Computed values

| crystal | case | theory | remark | result |
|---|---|---|---|---|
| wz-ZnO with a cation-site Mg concentration of 50% | (0001) thin film under -3% biaxial strain, one quasirandom Zn24Mg24O48 supercell, monodomain state | r2SCAN+rVV10 | not checked against measurements | piezoelectric constant e33 1.08 C/m²; piezoelectric constant e31 -0.76 C/m²; piezoelectric constant e15 -0.62 C/m²; piezoelectric constant e31,f of a clamped film -1.24 C/m² |
| an uncharged 180° domain wall in an NbOI2-type monolayer of NbOI2 | started within a pair of chains, two walls per 4 cells | PBEsol | not checked against measurements; the wall may be at a saddle, and functionals differ widely | wall energy (negative if stripes are preferred) 0.05 meV/Å; wall width (from the steepest gradient between rows) 3.5 Å; peak polar displacement between the walls as a share of the uniform layer's 0.97 |
| OH-terminated amorphous InGaZnO4 (6.9 OH nm⁻²) | C atom (bonded to H and 2 C, and to Ga of the surface) of intact adsorbed InCp, surface coverage 0.86 nm⁻² | PBEsol ΔSCF on r2SCAN+rVV10 geometries | its lab check passed, but had no case like this; one small patch, and a learned potential made the glass; the surface is metastable, as it has a lower form; partly dissociated, with a bond stretched by over 18% | core-level C 1s binding energy (from the vacuum level of the adsorbate-free surface, calibrated to one measured line) 288.67 eV |
| isolated system of one neutral neon atom and one neutral nickel atom | most stable electronic state found within the spin-unrestricted approach | scalar-relativistic r2SCAN | - | expectation value of S² (1.6 Å apart) 2.02; expectation value of S² (1.8 Å apart) 2.01; expectation value of S² (2 Å apart) 2.01; expectation value of S² (2.2 Å apart) 2.01; expectation value of S² (2.4 Å apart) 2.01; expectation value of S² (2.6 Å apart) 2.01 |
| a-GaZnO (Ga:Zn = 1:5) | O atom (bonded to 1 Ga and 3 Zn; 2.97 Å from the defect) at an O vacancy (charge 0; the missing O was bonded to 4 Zn; nearest metals Zn at 1.5 Å, Zn at 1.7 Å, Zn at 2.0 Å, Zn at 2.1 Å and Zn at 2.8 Å) | LAK on r2SCAN geometries | such values missed their lab check; a learned potential made the glass; the sign means little, as η is near 1 | quadrupole coupling C_Q of ¹⁷O -2.87 MHz |
| non-crystalline In2O3 | random O atom, in the absence of defects | LAK with a full core hole on r2SCAN geometries | such values missed their lab check; a learned potential made the glass | centroid of the O K-edge absorption (over 528 to 548 eV, with 1 eV broadening, calibrated to ZnO's measured peak, mean over 32 sites) 538.21 eV; centroid of the O K-edge absorption (over 528 to 548 eV, with 1 eV broadening, calibrated to ZnO's measured peak, lowest of 32 sites) 537.61 eV; centroid of the O K-edge absorption (over 528 to 548 eV, with 1 eV broadening, calibrated to ZnO's measured peak, highest of 32 sites) 538.54 eV; scatter (1σ) of the centroid of the O K-edge absorption (over 32 sites) 0.22 eV; centroid of the O K-edge absorption (over 528 to 548 eV, with 1 eV broadening, calibrated to ZnO's measured peak, mean over the 13 sites where it's bonded to 3 In) 538.24 eV; centroid of the O K-edge absorption (over 528 to 548 eV, with 1 eV broadening, calibrated to ZnO's measured peak, mean over the 19 sites where it's bonded to 4 In) 538.19 eV |
| zinc-blende GaP | complex formed by substitutional O on the P site and substitutional N on the P site (O_P–N_P), lowest-energy configuration for each charge state | DD-r2SCAN | not checked against measurements | lowest principal value of the elastic dipole (positive if it expands the crystal) (charge -1, Fermi level at the valence band top) -27.7 eV; middle principal value of the elastic dipole (positive if it expands the crystal) (charge -1, Fermi level at the valence band top) -22.8 eV; highest principal value of the elastic dipole (positive if it expands the crystal) (charge -1, Fermi level at the valence band top) -9.4 eV |
| bare Si(100), with buckled dimers (p(2×2)) | surface Si atom (bonded to 3 Si, and to Br and Ti of the adsorbate; 0.6 Å below the adsorbate-free surface's top heavy atom; one of 2 alike) beside reacted TiBr4 (split into Br3Ti (on Si) and Br (on Si)), coverage 0.85 per nm² | HSE06 ΔSCF on r2SCAN+rVV10 geometries | its lab check passed, but had no case like this; other products may be lower | core-level Si 2p3/2 binding energy (from the vacuum level of the adsorbate-free surface, calibrated to one measured line) 105.15 eV; core-level Si 2p3/2 binding-energy shift (relative to the substrate's own line) 0.85 eV |